a 7-layer stack of WS2 in AbA BcB CaC AbA BcB CaC AbA stacking, sites lettered from the bottom, anions in capitals
functional: HSE06 on r²SCAN+rVV10 geometries
remark: not checked against measurements
layer-projected weight of the valence band maximum (VBM) on layer 6 from the bottom: 37 %
layer-projected weight of the valence band maximum (VBM) on layer 7 from the bottom: 12 %
energy of the conduction band bottom at K with the top-side vacuum level set to zero: -4.096 eV
layer 1 character of the conduction-band minimum (bottom layer = 1): 100 %
layer 2 character of the conduction-band minimum (bottom layer = 1): 0.00 %
layer 3 character of the conduction-band minimum (bottom layer = 1): 0.00 %